* single F adatom on clean MgO(100): rev-vdW-DF2 (remark: not checked against measurements) E_ad, free-atom reference (negative for exothermic adsorption) -2.331 eV
* Ti adatom on Au(111): RPBE (remark: the same calculation in r2SCAN+rVV10 missed its lab check on metal adatoms; the adatom is metastable, as it's lower once it enters or rearranges the surface) E_ad, free-atom reference (negative for exothermic adsorption) -3.299 eV
* isolated W adatom on Cu(111) with 25% Au in the top layer: DFT (PBEsol) (remark: the same calculation in r2SCAN+rVV10 missed its lab check on metal adatoms; the added element's arrangement is assumed) E_ad, free-atom reference (negative for exothermic adsorption) -3.642 eV
* O adatom on W(211): DFT (PBEsol) (remark: not checked against measurements) E_ad, free-atom reference (negative for exothermic adsorption) -8.018 eV
* single Pt adatom on Ru(0001) with both in-plane lattice constants reduced by 1.5%: r²SCAN+rVV10 (remark: this method missed its lab check on metal adatoms) E_ad, free-atom reference (negative for exothermic adsorption) -5.511 eV
* single In adatom on a clean WC(0001) slab terminated by W: rev-vdW-DF2 (remark: the same calculation in r2SCAN+rVV10 missed its lab check on metal adatoms) E_ad, free-atom reference (negative for exothermic adsorption) -2.772 eV
* S adatom on Rh(100): RPBE (remark: not checked against measurements) E_ad, free-atom reference (negative for exothermic adsorption) -5.519 eV
* isolated W adatom on Al(111) with 25% In in the top layer: RPBE (remark: the same calculation in r2SCAN+rVV10 missed its lab check on metal adatoms; the adatom is metastable, as it's lower once it enters or rearranges the surface; functionals disagree on its spin; the added element's arrangement is assumed) E_ad, free-atom reference (negative for exothermic adsorption) -4.508 eV
* a single W adatom on Mo(110) with Sb in a quarter of its top layer: DFT (PBEsol) (remark: the same calculation in r2SCAN+rVV10 missed its lab check on metal adatoms; the adatom is metastable, as it's lower once it enters or rearranges the surface; the adatom is partly embedded, or the surface buckles under it; the added element's arrangement is assumed) E_ad, free-atom reference (negative for exothermic adsorption) -6.106 eV
* isolated copper adatom on the (111) surface of silver subjected to 1.5% tensile biaxial strain: DFT (PBEsol) (remark: the same calculation in r2SCAN+rVV10 missed its lab check on metal adatoms) E_ad, free-atom reference (negative for exothermic adsorption) -2.745 eV
* single silver atom on the TiN(111) surface capped by a full NH monolayer at the lattice sites of the next nitrogen layer: r²SCAN+rVV10 (remark: this method missed its lab check on metal adatoms; an idealized termination) E_ad, free-atom reference (negative for exothermic adsorption) -0.676 eV
* a single Cu adatom on Pt(111) with a quarter monolayer of I: r²SCAN+rVV10 (remark: this method missed its lab check on metal adatoms; the slab's magnetism may be an artefact; the added element's arrangement is assumed) E_ad, free-atom reference (negative for exothermic adsorption) -4.037 eV
* isolated nickel adatom on the (110) surface of tantalum subjected to 1.5% tensile biaxial strain: RPBE (remark: the same calculation in r2SCAN+rVV10 missed its lab check on metal adatoms) E_ad, free-atom reference (negative for exothermic adsorption) -4.544 eV
* Na/β-Mo2N(001) (single adatom, clean surface): rev-vdW-DF2 (remark: the same calculation in r2SCAN+rVV10 missed its lab check on metal adatoms) E_ad, free-atom reference (negative for exothermic adsorption) -1.618 eV
* a single W adatom on one layer of pseudomorphic Rh on Ir(111): RPBE (remark: the same calculation in r2SCAN+rVV10 missed its lab check on metal adatoms; the added element's arrangement is assumed) E_ad, free-atom reference (negative for exothermic adsorption) -5.762 eV
* single Ag adatom on clean GaAs(110): DFT (PBEsol) (remark: the same calculation in r2SCAN+rVV10 missed its lab check on metal adatoms) E_ad, free-atom reference (negative for exothermic adsorption) -1.883 eV
* one Mn atom adsorbed on clean p(2×2)-reconstructed Si(100) with asymmetric dimers: rev-vdW-DF2 (remark: the same calculation in r2SCAN+rVV10 missed its lab check on metal adatoms; the adatom is metastable, as it's lower once it enters or rearranges the surface; functionals disagree on its spin) E_ad, free-atom reference (negative for exothermic adsorption) -2.834 eV
* isolated Ti atom adsorbed on the bare (10-10) facet of wurtzite ZnO: r²SCAN+rVV10 (remark: this method missed its lab check on metal adatoms; the adatom is metastable, as it's lower once it enters or rearranges the surface; may depend on the cell and k-mesh) E_ad, free-atom reference (negative for exothermic adsorption) -4.259 eV
* single Cr atom adsorbed on monolayer MoTe2: rev-vdW-DF2 (remark: the same calculation in r2SCAN+rVV10 missed its lab check on metal adatoms; a closer site of lower spin may have been missed) E_ad, free-atom reference (negative for exothermic adsorption) -1.103 eV